According to r2SCAN + spin-orbit coupling, holes in Mg7SiN6 (Ibam) has a Seebeck coefficient at 900 K and a carrier concentration of 1e+18 cm⁻³ of 756 μV K⁻¹, a Seebeck coefficient at 900 K and a carrier concentration of 1e+19 cm⁻³ of 558 μV K⁻¹, a Seebeck coefficient at 900 K and a carrier concentration of 1e+20 cm⁻³ of 363 μV K⁻¹ and a Seebeck coefficient at 900 K and a carrier concentration of 1e+21 cm⁻³ of 189 μV K⁻¹.
At the r2SCAN level, Al3BC (P63/mmc) shows a formation enthalpy of -0.2 eV atom⁻¹.